{"compound": "titanium trifluoride (TiF₃)", "space_group": "I4₁/a, No. 88", "method": "r2SCAN+U", "total magnetic moment per atom [μB/atom]": 0.2}
{"compound": "sodium orthogermanate (Na₄GeO₄)", "space_group": "I4̄2m, No. 121", "method": "r2SCAN", "total magnetic moment per atom [μB/atom]": 0.0}
{"compound": "Sc3NiCuSi", "space_group": "Cmc21", "method": "r2SCAN", "total magnetic moment per atom [μB/atom]": 0.0}
{"compound": "Lu₂Cu₂Se₃S", "space_group": "P2₁, No. 4", "method": "r2SCAN", "total magnetic moment per atom [μB/atom]": 0.0}
{"compound": "barium zinc fluoride (BaZnF₄)", "space_group": "Cmc2₁, No. 36", "method": "PBE", "total magnetic moment per atom [μB/atom]": 0.0}
{"compound": "Sr₂Mn₂ZnP₂O₂", "space_group": "I4/mmm, No. 139", "method": "r2SCAN", "total magnetic moment per atom [μB/atom]": 0.0}
{"compound": "Mg2Ni2In", "space_group": "P4/mbm", "method": "r2SCAN", "total magnetic moment per atom [μB/atom]": 0.0}
{"compound": "Ca2Ni3Ru3B4", "space_group": "P6/mmm", "method": "r2SCAN", "total magnetic moment per atom [μB/atom]": 0.0}
{"compound": "CeCr₂Si₂C", "space_group": "P4/mmm, No. 123", "method": "r2SCAN", "total magnetic moment per atom [μB/atom]": 0.6}
{"compound": "Mg₃MnO₄", "space_group": "Pm3̄m, No. 221", "method": "r2SCAN+rVV10", "total magnetic moment per atom [μB/atom]": 0.0}
{"compound": "Rb₄Co₃O₈", "space_group": "P4̄, No. 81", "method": "r2SCAN+U", "remark": "the magnetic order is undecided", "total magnetic moment per atom [μB/atom]": 0.0}
{"compound": "orthorhombic YVO₃", "method": "r2SCAN+rVV10", "total magnetic moment per atom [μB/atom]": 0.4}
{"compound": "LiFe3O6", "space_group": "R3", "method": "r2SCAN", "total magnetic moment per atom [μB/atom]": 0.0}
{"compound": "Ruddlesden–Popper Cs₂SnI₂Cl₂", "method": "r2SCAN+rVV10", "total magnetic moment per atom [μB/atom]": 0.0}
{"compound": "MnFe", "space_group": "Pm-3m", "method": "r2SCAN", "total magnetic moment per atom [μB/atom]": 0.0}
{"compound": "lutetium oxyiodide (LuOI)", "space_group": "P4/nmm, No. 129", "method": "r2SCAN+D4", "total magnetic moment per atom [μB/atom]": 0.0}
{"compound": "WMoNi₂Ir₂", "space_group": "Pmma, No. 51", "method": "r2SCAN", "total magnetic moment per atom [μB/atom]": 0.0}
{"compound": "ScNi₃Be", "space_group": "Pm3̄m, No. 221", "method": "r2SCAN", "total magnetic moment per atom [μB/atom]": 0.0}
{"compound": "TiNbHg₈", "space_group": "Pm3̄m, No. 221", "method": "r2SCAN", "total magnetic moment per atom [μB/atom]": 0.6}
{"compound": "Fe2V4O13", "space_group": "P4/m", "method": "r2SCAN", "total magnetic moment per atom [μB/atom]": 0.0}
{"compound": "TcI2Cl2", "space_group": "P2/c", "method": "r2SCAN", "total magnetic moment per atom [μB/atom]": 0.0}
{"compound": "SrAgBi₂", "space_group": "I4/mmm, No. 139", "method": "r2SCAN+rVV10", "total magnetic moment per atom [μB/atom]": 0.0}
{"compound": "AgBe₃BSe₅", "space_group": "P1, No. 1", "method": "HSEsol", "total magnetic moment per atom [μB/atom]": 0.0}
{"compound": "Li₂SnTeI₂", "space_group": "I4/mmm, No. 139", "method": "r2SCAN+rVV10", "total magnetic moment per atom [μB/atom]": 0.0}